Task: estimate the DFT (PBE) result for monoclinic MnFe2CoNi2(001) [#10] (18.3 Å film).
Answer: mean distance to the closest neighbouring atom 2.439 Å, extent of the slab's atomic coordinates along the surface normal 16.24 Å and shortest interatomic contact 2.406 Å

Task: estimate the DFT (PBE) result for CsCl-type CsI(110) (13.2 Å film).
Answer: mean distance to the closest neighbouring atom 3.986 Å, extent of the slab's atomic coordinates along the surface normal 9.880 Å and shortest interatomic contact 3.964 Å

Q: What does DFT (PBEsol) give for the (10-10) surface of δ-AuSn [P63/mmc] (11.3 Å film)?
A: The mean distance to the closest neighbouring atom is 2.786 Å, the extent of the slab's atomic coordinates along the surface normal is 9.588 Å and the shortest interatomic contact is 2.753 Å.

Q: What does DFT (PBEsol) give for orthorhombic NiSi(100) [#62] (10.2 Å film)?
A: The mean distance to the closest neighbouring atom is 2.263 Å, the extent of the slab's atomic coordinates along the surface normal is 9.269 Å and the shortest interatomic contact is 2.223 Å.

Task: estimate the DFT (PBEsol) result for trigonal ordered Ge2.5Si0.5C(11-20) [#156] (3.6 Å film).
Answer: mean distance to the closest neighbouring atom 2.047 Å, extent of the slab's atomic coordinates along the surface normal 2.948 Å and shortest interatomic contact 1.846 Å

Task: estimate the r2SCAN+D3(BJ) result for a 2D form of trigonal ScAgP2S6 [#163] (1 layer).
Answer: mean distance to the closest neighbouring atom 2.156 Å, height difference Δz between the highest and lowest atoms 3.339 Å and cell parameter a 6.154 Å

Task: estimate the DFT (PBE) result for rhombohedral CsKPtCl3Br3(11-20) [#160] (3.7 Å film).
Answer: mean distance to the closest neighbouring atom 2.618 Å, extent of the slab's atomic coordinates along the surface normal 3.520 Å and shortest interatomic contact 2.367 Å

Q: What does DFT (PBEsol) give for orthorhombic YScInN3(010) [#44] (7.0 Å film)?
A: The mean distance to the closest neighbouring atom is 2.275 Å, the extent of the slab's atomic coordinates along the surface normal is 4.679 Å and the shortest interatomic contact is 2.215 Å.

Task: estimate the DFT (PBEsol) result for orthorhombic LaRhO3(001) (5.4 Å film).
Answer: mean distance to the closest neighbouring atom 2.063 Å, extent of the slab's atomic coordinates along the surface normal 4.486 Å and shortest interatomic contact 1.989 Å

Task: estimate the DFT (PBE) result for trigonal CuSi2P3(11-20) [#156] (5.6 Å film).
Answer: mean distance to the closest neighbouring atom 2.234 Å, extent of the slab's atomic coordinates along the surface normal 4.454 Å and shortest interatomic contact 2.141 Å

Task: estimate the DFT (r2SCAN) result for the (11-20) surface of KCrS2 [R-3m] (3.6 Å film).
Answer: mean distance to the closest neighbouring atom 2.516 Å, extent of the slab's atomic coordinates along the surface normal 2.655 Å and shortest interatomic contact 2.287 Å

Q: What does DFT (PBEsol) give for beta-KBiS2(11-20) (6.1 Å film)?
A: The mean distance to the closest neighbouring atom is 2.841 Å, the extent of the slab's atomic coordinates along the surface normal is 4.481 Å and the shortest interatomic contact is 2.695 Å.